Computed values

crystal & system & theory & remark & result \\
\hline
yttrium-doped tetragonal HfO2 (P42/nmc), 6.25% of cation sites, with O vacancies on 1.56% (compensating) plus 1.56% (uncompensated) of O sites & zero pressure, one Hf30Y2O62 SQS & r2SCAN+rVV10 & the tetragonal cell is distorted, and is tetragonal only on average & mean net Bader charge of Y 2.26 e; mean net Bader charge of Hf 2.69 e; mean net Bader charge of O -1.38 e \\
antipolar ZrO2 (orthorhombic, Pbca, No. 61) with cation-site occupancies of 3.12% Y and 3.12% Sc and a compensating O-site vacancy fraction of 1.56% & zero pressure, one Zr30YScO63 SQS & r2SCAN+rVV10 & - & mean net Bader charge of Y 2.25 e; mean net Bader charge of Zr 2.69 e; mean net Bader charge of Sc 2.09 e; mean net Bader charge of O -1.35 e \\